compound & space group & case & functional & remark & result \\
\hline
Ru(0001) (clean surface) & - & reaction SiMe3(OMe) → SiMe3* + OMe* (SiMe3(OMe) = methoxytrimethylsilane), lateral cell area: 1.01 nm² & r²SCAN+rVV10 & this method missed its lab check on barriers; from a constrained structure, not a true saddle & activation energy Ea referenced to the adsorbed state 0.76 eV; apparent activation energy relative to the separated reactants -0.29 eV \\
amorphous indium gallium zinc oxide with an atomic ratio of In:Ga:Zn = 2:2:1 & - & In atom (bonded to 5 O; to 6 O without the defect; 3.87 Å from the defect) at interstitial H (charge -1; as H on metal; nearest metals Zn at 1.9 Å, In at 1.9 Å, In at 2.1 Å, In at 3.2 Å and In at 3.3 Å) & HSE06 on r²SCAN geometries & such values missed their lab check, which had only other elements; a learned potential made the glass; usually not the lowest form at this charge & C_Q(¹¹⁵In) -300 MHz \\
the gas-phase reaction WCp2H2 + NH3 → WCpH2(NH2) + CpH & - & - & ωB97M-V//PBE0-D3(BJ) in PySCF & not checked against measurements & heat of reaction at 298 K (ΔH, negative if exothermic) 194.5 kJ/mol \\
bare Mo(110) & - & inhibitor layer of butyltrihydroxysilane (bound by Si(nBu)(OH)3 → SiC4H11O3* + ½ H2), 1.54 nm² cell & r²SCAN+rVV10 & this method missed its lab check on layers' densities and losses; its electronic state is in doubt & areal density at saturation (limit: no sites left, or further molecules bound more than 1.7 eV less strongly than the first) 5.2 molecules per nm² \\
underdense amorphous InGaZnO4 of density 4.75 g/cm³ & - & In atom (with a share of the trapped electrons; neighbours O at 2.02, 2.20 and 2.24 Å; nearest metal In at 2.77 Å; 2.14 Å from the defect) at an O vacancy holding one H (charge -1; as H on metal; the missing O was bonded to 2 In and 1 Zn; nearest metals In at 2.1 Å, In at 2.1 Å, Zn at 2.2 Å, Zn at 2.7 Å and Zn at 3.6 Å) & DFT (r2SCAN) & a learned potential made the glass; metals trap two of the electrons, and in HSE06 such forms are almost never as stable as charge +1 & change in s-orbital occupation in the atomic sphere relative to the same atom in the defect-free structure 0.16 \\
zinc-blende SiGe & F-43m & Sn on Ge's site next to interstitial F, an ordered alloy, charge -1, atom: Si with 1 F at 1.80 Å, 3 Ge at 2.40 Å and 1 Sn at 2.63 Å, 1.8 Å from the defect & r²SCAN ΔSCF & such values missed their lab check; one k-point can split like atoms by about 0.3 eV; the frozen core may make Si's shifts 10 to 20% too large & Si 2p core-level binding energy shift from the defect-free crystal -0.01 eV; initial-state contribution to the Si 2p core-level shift relative to the perfect crystal -0.08 eV; screening contribution to the Si 2p binding-energy shift with respect to the pristine crystal 0.07 eV \\
single H atom inserted into amorphous Ti35Si22N43 & - & averaged over cells & r²SCAN on a learned potential's geometries & a learned potential made the glass & mean hop length along the easiest endless path 1.7 Å \\
hydroxylated monoclinic ZrO2(-111), with 4.5 bridging OH per nm² & - & F atom (in C2F3O2; bonded to C; one of 3 alike) of the adsorbed product of the step OH* + CF3COOH → O2CCF3* + H2O, coverage 0.75 per nm² & HSE06 ΔSCF on r²SCAN+rVV10 geometries & its lab check passed, but had no case like this; the product may have lower forms & fluorine 1s ionisation energy referred to the adsorbate-free surface's vacuum level after calibration against a single measured line 693.17 eV \\
Pd2Si & P-62m, No. 189 & stoichiometric composition & PBEsol + transition-state theory with r²SCAN vibrations & the same calculation in r2SCAN missed its lab check on diffusion in compounds; the vibrations may not be converged with the k-points; the crystal distorts easily, so it may depend on the cell; may be far off, as the crystal is nearly unstable; a lower path may exist & log10[D_Pd (cm² s⁻¹)] for net mass transport, not tracer diffusion, at 100 °C, ⊥ c -20.3; log10[D_Pd (cm² s⁻¹)] for net mass transport, not tracer diffusion, at 300 °C, ⊥ c -15.4; log10[D_Pd (cm² s⁻¹)] for net mass transport, not tracer diffusion, at 400 °C, ⊥ c -14.0 \\
amorphous indium gallium zinc oxide with an atomic ratio of In:Ga:Zn = 1:2:1 & - & In atom (bonded to 6 O; 3.02 Å from the defect) at an O vacancy holding two H (charge +2; as one H on metal and a hydroxyl; the missing O was bonded to 1 Ga and 3 Zn; nearest metals Zn at 1.8 Å, Zn at 1.9 Å, Zn at 2.1 Å, Ga at 2.4 Å and In at 3.4 Å) & HSE06 on r²SCAN geometries & such values missed their lab check, which had only other elements; a learned potential made the glass & C_Q(¹¹⁵In) 271 MHz \\
gaseous NiCpF & - & name: (cyclopentadienyl)fluoronickel & ωB97X-D3(BJ) & - & zero-point vibrational energy (ZPVE) 2.342 eV \\
bare Cu(111) vs. a-SiO2 (4.1 OH/nm²) & - & initial uptake of trichloro(cyclopentadienyl)hafnium with no inhibitor, gas-phase precursor at a pressure of 10 Pa & transition-state theory on r²SCAN+rVV10 (no better than guessing on published processes) & this method missed its lab check on sticking probabilities; first steps on ideal surfaces, not a film's selectivity; one patch of a glass that a learned potential made; the limits are for a further step that takes 1 s or no time; the slab has a lower form; this approach missed its lab check on selectivity; uptake on SiO2 may be too low & lower bound on the uptake rate on Cu(111) relative to that on SiO2 at 150 °C, as log10 -1.7; lower bound on the uptake rate on Cu(111) relative to that on SiO2 at 250 °C, as log10 -3.5; lower bound on the uptake rate on Cu(111) relative to that on SiO2 at 350 °C, as log10 -4.8; upper limit of the common logarithm of the uptake rate on Cu(111) divided by that on SiO2, 150 °C 1.2; upper limit of the common logarithm of the uptake rate on Cu(111) divided by that on SiO2, 250 °C 2.2; upper limit of the common logarithm of the uptake rate on Cu(111) divided by that on SiO2, 350 °C 2.8 \\
otherwise H-covered Si(001)-2×1 & - & band of the antisymmetric B-H stretch of BH2 bonded to Ge and Si (one mode per cell) at the reacting site after the step BH3(g) → BH2* + H* (at the two atoms of one dimer (bare Si and bare Ge)), 2.4 nm² cell & rev-vdW-DF2 & the product may have lower forms & band position (harmonic approximation) 2499 cm⁻¹ \\
otherwise H-terminated GaN(0001) with one Al atom substituted at the nearest equivalent top-layer site not bonded to the reaction site & - & reaction NH2* + H* → NH3(g) (recombinative desorption) at two neighbouring top atoms (Ga-NH2 and Ga-H), θ_H = 0.75 ML, cell area 1.05 nm² & transition-state theory on RPBE//r²SCAN+rVV10 & r2SCAN+rVV10 missed its lab check on barriers; the products lie above the transition state; the surface rearranged as it relaxed & log10 of the rate constant in s⁻¹ from the start of the path at 700 °C 6.6; log10 of the rate constant in s⁻¹ from the start of the path at 900 °C 7.8; log10 of the rate constant in s⁻¹ from the start of the path at 1100 °C 8.7 \\
free-standing (112) slab of tetragonal (P42/nmc) HfO2 with 4 cation layers & - & orientation given in the axes of a 3.6 × 3.6 × 5.2 Å cell, both faces clean & r²SCAN+rVV10 & not checked against measurements; the film left that phase as it relaxed, and what it became depends on the search; the k-mesh can miss a band edge & energy from the valence band maximum to the vacuum level (average of both surfaces) 5.67 eV; Eea averaged over the two sides 1.70 eV; calculated band gap (counting any surface states) 3.96 eV \\
single gas-phase pair of neutral Ga and Ba atoms & - & lowest electronic state found, classical scattering, repulsive part of the potential, vs. center-of-mass energy & scalar-relativistic LDA & not checked against measurements & cross section for momentum transfer at an energy of 100 eV 4.87 Å²; cross section for momentum transfer at an energy of 300 eV 2.99 Å²; cross section for momentum transfer at an energy of 1000 eV 1.67 Å²; cross section for momentum transfer at an energy of 3000 eV 0.878 Å² \\
Ge & - & point defect H_i, total spin moment of 0 μB in the +1 charge state and 1 μB in the 0 charge state & hybrid DFT (HSE06) & one charge is never the lowest (negative U); such barriers missed their lab check, and real ones can be far lower & classical hole-capture energy barrier from the crossing of the configuration-coordinate curves, initial charge 0 2.21 eV \\
AlN & - & point defect Si_N, q = -1 & r²SCAN + T-matrix & not checked against measurements; the defect's scattering is probably a little low; a weak resonance can come from the cell's size; the change in the bonds probably reaches beyond the atoms calculated & frequency of resonant phonon scattering 4.9 THz \\
unpassivated clean In0.5Ga0.5P(110) surface & - & reaction Ga(CH3)3(g) → Ga(CH3)2* + CH3* (dissociative adsorption; Ga(CH3)2 goes to the P atom and CH3 to the Ga atom) at two bonded surface atoms (bare Ga and bare P), 1.36 nm² slab cell & r²SCAN+rVV10 & not checked against measurements; one random arrangement of the alloy & E(product) − E(separated reactants) -1.47 eV \\
bare Rh(111) & - & N atom (in NH2; bonded to 2 H, and to 2 Rh of the surface; one of 2 alike) of the adsorbed product of the step N2H4 → NH2* + NH2* (N2H4 dissociates at its N-N bond), coverage 1.01 per nm² & PBEsol ΔSCF on r²SCAN+rVV10 geometries & the product may have lower forms & Fermi-referenced N 1s XPS binding energy calibrated to a single measured peak 398.19 eV \\
LaLuO3 (perovskite) & - & P21/m film in (001) orientation, strained +2% along both in-plane directions, a ≤ b in the pseudocubic basis & DFT (LDA) & the same calculation in r2SCAN+rVV10 missed its lab check; r2SCAN+rVV10 missed a lab check of how strain shifts anatase's soft mode & polar soft-mode frequency ωSM along a 79 cm⁻¹; soft-mode frequency along the b axis 73 cm⁻¹; frequency of the soft mode polarized along c 128 cm⁻¹; soft-mode fraction of the ionic dielectric tensor component ε_ion,aa 0.13; proportion of the ionic dielectric response along b arising from the soft phonon 0.18; Δε_soft/ε_ion along c 0.21 \\
phosphosilicate glass with one P to eight Si (modelled as Si32P4O74) & - & reaction P-O + NH3 → P-NH2 + H-O of one molecule with one P-O bond, at one 1.58 Å bond picked for a low product, with the attacked P bonded to 4 O, and the leaving O to 1 P and 1 Si at an angle of 147° to the bond & PBE0-D3(BJ) on r²SCAN+rVV10 geometries & not checked against measurements; the glass is a bond-switching model; other bonds change too & pre-reactive complex energy relative to the separated reactants (free molecule and empty glass) -0.51 eV \\
alpha-Al2O3 & - & point defect O_i, charge +1, spin 1/2, about C1 symmetry, nucleus: O with 4 Al at 1.85 to 2.06 Å, 2.2 Å from the atom with the most spin & hybrid DFT (HSE06) & - & isotropic hyperfine parameter a for ¹⁷O -29.0 MHz; b(¹⁷O) in A∥ = a + 2b -24.1 MHz; oxygen-17 quadrupole coupling constant (QCC) 1.29 MHz; nuclear quadrupole coupling asymmetry η 0.65; N↑ − N↓ in the atom's Voronoi cell 0.137 electrons; s-orbital spin population in the atom's PAW sphere 0.005 electrons \\
surface reaction MoI2* + H* → MoI* + HI* on the Si-terminated Mo3Si(110) surface & - & - & harmonic transition-state theory on rev-vdW-DF2 & this method missed its lab check on barriers; probably too high; only an estimate, as no saddle converged & log10 of the forward rate coefficient in s⁻¹ per surface site at 200 °C, for unit coverages of the reactants -3.5; log10 of the forward rate coefficient in s⁻¹ per surface site at 300 °C, for unit coverages of the reactants -0.2; log10 of the forward rate coefficient in s⁻¹ per surface site at 400 °C, for unit coverages of the reactants 2.1; log10 of the reverse reaction rate per site in s⁻¹ at unit coverages and 300 °C 11.4 \\
bare (0001) face of beta-Si3N4 & - & N atom (bonded to 2 C and Hf) of intact adsorbed Hf(NMe2)4, adsorption density 0.67 nm⁻² & HSE06 ΔSCF on r²SCAN+rVV10 geometries & not checked against measurements; the surface is metastable, as it has a lower form; partly dissociated, with a bond stretched by over 18% & N 1s CLS vs. the N site with one Hf and 2 C as bonded neighbours in gas-phase TDMAHf 0.38 eV \\
Mo(cyclo[CCHCHCHCH])Cp adsorbed on Si-terminated tetragonal MoSi2(112) & - & - & optB88-vdW//rev-vdW-DF2 & the same calculation in rev-vdW-DF2 missed its lab check; some starts fell apart, so it may be short-lived & reaction energy of formation from solid molybdenum, gaseous CH4 and gaseous H2 9.78 eV \\
3-layer stack of BN in Ab Ca Ab stacking & - & sites labeled bottom to top, uppercase for anions and lowercase for cations & r²SCAN+rVV10 & not checked against measurements & interlayer adhesion energy per interface 20.77 meV Å⁻² \\
Mo native oxide, modeled as a-MoO3 with 4.1 OH/nm² & - & reaction O-[C3H9Si]* + MoO2Cl2 → O-MoOCl2(O[C3H9Si])* at a full inhibitor layer of (dimethylamino)trimethylsilane (bound by SiMe3(NMe2) + H* → SiC3H9* + C2H7N; 2.7 per nm²), less one molecule per cell,, lateral cell area: 1.46 nm² & HSE06-D3(BJ)//r²SCAN+rVV10 & not checked against measurements; one patch of a glass that a learned potential made & reaction energy from the separated reactants to the adsorbed products 0.09 eV \\
gas-phase dissociative electron attachment e⁻ + NHtBu → NtBu + H⁻ & - & parent molecule: tert-butylaminyl radical & CCSD(T)//ωB97X-D3(BJ) & not checked against measurements & 0 K thermochemical limit for the reaction 2.92 eV \\
a 3-atom W cluster on bare θ-TaN(0001), ending in Ta & - & lowest flat-lying form & DFT (PBEsol) & - & d_min(W-W) in the cluster 2.38 Å; d_min(Ta_surf) 2.44 Å; Σq_Bader over the cluster atoms -1.03 e; cluster net spin magnetic moment from Hirshfeld analysis 0.0 μ_B; adhesion energy relative to the free cluster frozen in its supported geometry (positive = bound) 14.39 eV \\
dissociative electron attachment to gas-phase InBr2I yielding InBrI⁻ + Br & - & - & ωB97M-V//ωB97X-D3(BJ) & not checked against measurements & 0 K thermochemical limit for the reaction -0.21 eV \\
polar orthorhombic (Pca21) ZrO2 with La on 3.12% of the cation sites and Cl on 1.56% of the anion sites & - & stress-free, one quasi-random Zr31LaO63Cl cell, single domain, axis 1 the long one and 3 along the polarization as counted from fluorite & r²SCAN+rVV10 & not checked against measurements & second-order elastic constant C44 85 GPa; second-order elastic constant C55 84 GPa; second-order elastic constant C66 117 GPa \\